Simulation summary

compound, system, method, remark, outward kinetic energy left to the SiF3 once it has escaped (estimated after a recoil of 4.183 eV) [eV], outward kinetic energy left to the SiF3 once it has escaped (estimated after a recoil of 4.413 eV) [eV]
initially clean Si(100)-p(2×2) (asymmetric dimers) with 16.9 F/nm² added, "recoil ejection of SiF3 from the surface, SiF3 group with 1 Si–Si back-bond and its Si at 0.67 Å below the outermost atom, launched as a whole along the outward normal, 1.18 nm² surface cell, T = 0 K", r2SCAN molecular dynamics, not checked against measurements, 0.19, 0.45